1. ErAgPb (space group P-62m): r²SCAN Er phonon band center 86 cm^-1, Ag phonon band center 89 cm^-1, Pb phonon band center 91 cm^-1
2. Ag2NiPdO4 (space group P2/m): r2SCAN+U first moment of the normalized phonon density of states 328 cm^-1, Debye temperature Θ_D based on the mean phonon frequency ⟨ω⟩ 629 K, width of the widest forbidden frequency range between phonon bands 0 cm^-1, E_ZPE 61.0 meV/atom, constant-volume specific heat capacity at 298 K 0.353 J/(g K)
3. K2CdSn (space group Cmcm): r²SCAN first moment of the normalized phonon density of states 85 cm^-1, Debye temperature Θ_D based on the mean phonon frequency ⟨ω⟩ 163 K, width of the widest forbidden frequency range between phonon bands 20 cm^-1, E_ZPE 15.8 meV/atom, constant-volume specific heat capacity at 298 K 0.317 J/(g K)
4. Sr2AlO3F (space group P4/nmm): r²SCAN Sr phonon band center 156 cm^-1, Al phonon band center 432 cm^-1, O phonon band center 431 cm^-1, F phonon band center 198 cm^-1